According to r2SCAN meta-GGA, YLa₄N₅ in I4 has a volume of 18.0 Å³/atom.
At the r2SCAN meta-GGA level, AuNi₄Mg in F-43m shows a real part of the dielectric constant at a wavelength of 633 nm of -7.8 and an imaginary dielectric function ε_2(633 nm) of 19.
At the r2SCAN+rVV10 level, C₂₀H₂₆CoF₈N₄O₁₀ in P-1 shows an energy above the convex hull of 250 meV per atom, an atomisation energy per atom of 4.64 eV atom⁻¹ and a ρ_calc of 1.75 g/cm³.
According to r2SCAN meta-GGA, Zn₂Rh₃Fe in P4/mmm has a modulus of elasticity in shear of 92.1 GPa, a Young's modulus of 240 GPa, a ν of 0.30, a ρ_calc of 10.3 g/cm³, a bulk modulus of 203 GPa and an A_U of 0.44.